Gd on AlGaN2(10-10)
functional: DFT-r2SCAN
interface energy: -1.79 J/m²

Sr contact on Ge(001)
functional: DFT-r2SCAN
interface energy: -1.69 J/m²

ScRh<sub>3</sub> contact on GaP(001)
functional: DFT-r2SCAN
interface energy: -0.61 J/m²

NaCl-type ThGe(100)/orthorhombic LaAsTe(101) stack
functional: r2SCAN+rVV10
shortest distance across: 3.04 Å
interface dipole: -0.03 eV